Pd3ZnB (Cmmm) by r2SCAN meta-GGA => Pd 4d PDOS at EF (states/eV/Pd atom) 0.17, Zn 3d PDOS at EF (states/eV/Zn atom) 0.007, B 2p PDOS at EF (states/eV/B atom) 0.22
AuLa8Zn2 (C2/m) by r2SCAN meta-GGA => C44 18.8 GPa, C55 8.2 GPa, C66 20.1 GPa, C15 1.1 GPa, C25 -4.9 GPa, C35 0.2 GPa
InLaMg (P-62m) by r2SCAN meta-GGA => R at λ = 450 nm 59 %, R at λ = 550 nm 63 %, R at λ = 633 nm 63 %, R at λ = 650 nm 63 %
Sc5Pd2Al4 (Pbam) by r2SCAN meta-GGA => density of electronic states at εF 0.60 per eV per atom
Hf3In2Zn (P4/mmm) by r2SCAN meta-GGA => density of electronic states at εF 0.54 per eV per atom
CoFePt6 (P4/mmm) by r2SCAN meta-GGA => C11 338 GPa, C12 202 GPa, C13 201 GPa, C33 339 GPa, C44 113 GPa, C66 118 GPa
Hf6Ir5Mo (Cmmm) by r2SCAN meta-GGA => average QTAIM atomic volume of Hf 12.6 Å3, average QTAIM atomic volume of Mo 19.3 Å3, average QTAIM atomic volume of Ir 22.9 Å3
Cl8Fr2Mn3 (C2/m) by r2SCAN+U+rVV10 shifted to the HSE06 gap => static index of refraction (electronic only) 1.70, high-frequency dielectric constant ε∞ 2.88, optical constant n at 589 nm 1.72, birefringence in the long-wavelength limit 0.010, double refraction for 589 nm light 0.010, Abbe number 42
Ga6NTa10 (P-31m) by r2SCAN meta-GGA => modulus of rigidity (G) 121 GPa, Young's modulus (Y) 304 GPa, Poisson's ratio 0.26, ρ 13.9 g/cm3, bulk modulus B 209 GPa, Ranganathan–Ostoja-Starzewski anisotropy index 0.14
In3SY5 (P63/mcm) by r2SCAN meta-GGA => absolute value of the nuclear quadrupole coupling constant of sulfur 2.82 MHz, maximum sulfur nuclear quadrupole resonance (NQR) frequency 1.41 MHz
Ca3ZnGe5O14 (P321) by r2SCAN meta-GGA => hole eff. mass (c direction) 2.0 mₑ
Ca8Cu2In (C2/m) by r2SCAN meta-GGA => imaginary part of the interband dielectric function at 0.5 eV 86, imaginary part of the interband dielectric function at 0.75 eV 56, imaginary part of the interband dielectric function at 1 eV 35, imaginary part of the interband dielectric function at 1.25 eV 23, imaginary part of the interband dielectric function at 1.5 eV 16, imaginary part of the interband dielectric function at 2 eV 9.1
Li3CaCuN2 (Imma) by r2SCAN shifted to the HSE06 gap => static index of refraction (electronic only) 2.58, high-frequency dielectric constant ε∞ 6.68, optical constant n at 589 nm 2.52, birefringence in the long-wavelength limit 0.709, double refraction for 589 nm light 0.010, energy at which direct absorption first reaches 1 per micrometre 1.33 eV
MgB12C2 (C2/c) by r2SCAN meta-GGA => C44 220 GPa, C55 265 GPa, C66 224 GPa, C15 4.4 GPa, C25 -53.3 GPa, C35 62.5 GPa
Pt2Sc (Pnma) by r2SCAN meta-GGA => R at λ = 450 nm 48 %, R at λ = 550 nm 52 %, R at λ = 633 nm 55 %, R at λ = 650 nm 56 %
discandium carbide (R-3m) by r2SCAN meta-GGA => 3d orbital population per Sc atom (occupied states) 1.7, scandium 3d band centre (filled states only, Fermi level at zero) -1.89 eV, 2p orbital population per C atom (occupied states) 3.5, carbon 2p band centre (filled states only, Fermi level at zero) -2.37 eV
K2IrCl5·H2O (Pnma) by r2SCAN meta-GGA => energy above the ground-state hull 0.0 meV atom⁻¹, crystal binding energy relative to isolated atoms 3.47 eV per atom, ρ 3.31 g/cm3, ΔEf with SOC -1.397 eV per atom
Ba2CuO3 (Immm) by HSE06 hybrid DFT => calculated band gap 2.52 eV
La2P4ScZr (P2/m) by r2SCAN meta-GGA => imaginary part of the interband dielectric function at 0.5 eV 2.0, imaginary part of the interband dielectric function at 0.75 eV 0.96, imaginary part of the interband dielectric function at 1 eV 0.74, imaginary part of the interband dielectric function at 1.25 eV 5.6, imaginary part of the interband dielectric function at 1.5 eV 6.8, imaginary part of the interband dielectric function at 2 eV 11
Y2HfNiCu2Al3 (Amm2) by r2SCAN meta-GGA (remark: metallic, and in good metals electrons carry most of the heat) => electronic thermal conductivity from the Wiedemann–Franz law at 300 K 15 W/m-K, bulk-to-shear modulus ratio 2.13, longitudinal wave speed cL 5.09 km s⁻¹, vt 2.73 km s⁻¹, Debye velocity 3.05 km s⁻¹, Debye temp. 348 K, minimal lattice thermal conductivity (k_min) 0.86 W/m-K
K2SrZrTe4 (P2/m) by r2SCAN+rVV10 => b-axis hole effective mass 0.19 mₑ, hole effective mass along [100] 0.68 mₑ, effective mass of holes along c* 2.0 mₑ
Ca2Cu5Pd5 (Pmmm) by r2SCAN meta-GGA => formation energy per atom -0.38 eV per atom
Ca3Rh6As5 (Pmmn) by r2SCAN meta-GGA => density of electronic states at εF 0.55 per eV per atom
B4Eu2Rh5 (Fmmm) by r2SCAN meta-GGA => imaginary part of the interband dielectric function at 0.5 eV 39, imaginary part of the interband dielectric function at 0.75 eV 30, imaginary part of the interband dielectric function at 1 eV 26, imaginary part of the interband dielectric function at 1.25 eV 26, imaginary part of the interband dielectric function at 1.5 eV 28, imaginary part of the interband dielectric function at 2 eV 20